With GGA-PBEsol, we obtain for Th3B2C3 (space group P2/m, monoclinic) (ε_[001] = -1%, uniaxial) a volume of 15.3 Å³ per atom.

With HSE06@PBE, we obtain for LaLuAl2O6 (space group R32) a calculated smallest direct gap of 7.392 eV.